At the DFT-HSE06 level, GeSi7C2 in Imm2 (at 1.5 GPa) shows a calculated E<sub>gap</sub> of 0.00 eV.